{"formula": "CuAg3", "sg": "P63/mmc", "xc": "SCAN", "remark": "doubtful: it includes the strain energy of another functional's geometry", "energy of mixing from Ag and Cu in the P63/mmc structure [meV/atom]": 79.63}
{"formula": "CuAg", "sg": "Pmma", "xc": "EAM (force field)", "energy of mixing from Ag and Cu in the P63/mmc structure [meV/atom]": 115.3}